Compound	Space group	Case	Theory	Remark	Result
Ti3NbRu2	P4/mmm	-	PBEsol	-	minimum optical phonon frequency ω_min at the Γ point (imaginary modes negative) 110.9 1/cm
ordered Ga0.25In0.5Al0.25N	P4/mmm	-	PBEsol	-	cell volume per atom 11.0 Å3/atom
Sr2CoPO6	Fm-3m	-	LDA	doubtful: it includes the strain energy of another functional's geometry	ΔEf -2.52 eV per atom
PdNiSi	P4/nmm	-	HSE06	-	DOS within ~0.2 eV of EF 0.102 states/eV per atom
Cs2Hg2Te3	C2/m	+4.5% shear strain between [100] and [010]	PBEsol	-	theoretical minimum direct band gap 0.256 eV
BaPd2	P6/mmm	-	PBEsol	without LO-TO splitting	highest-frequency Γ mode without LO–TO splitting 215 1/cm
FeCo3Pd	P-1	+1% uniaxial strain along [010]	PBEsol	-	a-axis length 5.669 Å; b 6.729 Å; c-axis lattice parameter 6.721 Å; ρ 9.722 g cm⁻³; average nearest-neighbor distance 2.459 Å; minimum distance from Fe to its nearest neighbors 2.428 Å
NaLiGeTeO6	R3	-	HSE06	-	threshold energy for strong absorption (10 per micrometer) 6.064 eV; reflectivity R(λ = 589 nm) 6.791 %; refractive index at 589 nm 1.705; extinction coefficient at 589 nm 0.000; refractive index at 193 nm 2.026; extinction coefficient at 193 nm 0.256
InBAsSb	P4/mmm	-	PET-MAD-S 1.6 (machine-learned potential)	-	minimum optical phonon frequency ω_min at the Γ point (imaginary modes negative) -366.1 1/cm
AlHf2NbO8	I-4m2	ε_biax = -0.8% in the (001) plane	r2SCAN	-	threshold energy for strong absorption (10 per micrometer) 4.444 eV; reflectivity R(λ = 589 nm) 13.41 %; refractive index at 589 nm 2.155; extinction coefficient at 589 nm 0.000; refractive index at 193 nm 2.680; extinction coefficient at 193 nm 0.733
PtNi2Al3	P4/mmm	at the lattice parameters of MnNi2Al3	r2SCAN	-	reflectivity R(λ = 589 nm) 40.17 %; refractive index at 589 nm 2.145; extinction coefficient at 589 nm 2.109; refractive index at 193 nm 1.949; extinction coefficient at 193 nm 2.152
AgCd2InSe4	I-42m	-	HSE06	-	cell volume per atom 28.7 Å3/atom
In2BP2As	I-4m2	-	PET-OMat-S (machine-learned potential)	-	minimum optical phonon frequency ω_min at the Γ point (imaginary modes negative) 32.75 1/cm
SrIn	Pm-3m	-	HSE12s	-	theoretical band gap Eg 0.00 eV
Zr2IrNi3Si4	P-4m2	ε_biax = -0.5% in the (001) plane	MN15-L	-	DOS within ~0.2 eV of EF 0.387 states/eV per atom
C6H8Cl4Hg2N2	P-1	-	optB88-vdW	doubtful: it includes the strain energy of another functional's geometry	ΔEf -0.31 eV per atom